Calculations on Cs2K2IrO4 (C2/m) with r2SCAN yield a net magnetic moment μ of 0.0 μB per atom. Calculations on CuInNpSe3 (Cmcm) with r2SCAN+rVV10 yield a net magnetic moment μ of 0.0 μB per atom. With r2SCAN, we obtain for GdNi5Si3 (Pnma) a net magnetic moment μ of 0.0 μB per atom. Calculations on Cr9Ru4 (R-3m) with r2SCAN yield a net magnetic moment μ of 0.0 μB per atom. With r2SCAN, we obtain for TiNi15Al4 (P4/mmm) a net magnetic moment μ of 0.2 μB per atom. Calculations on Cs3TiCl6 (cesium hexachlorotitanate(III)) (C2/c) with r2SCAN+U+rVV10 yield a net magnetic moment μ of 0.1 μB per atom. Calculations on MnNpSe3 (Cmcm) with r2SCAN yield a net magnetic moment μ of 1.6 μB per atom. With r2SCAN, we obtain for BaScGe (P4/nmm) a net magnetic moment μ of 0.3 μB per atom.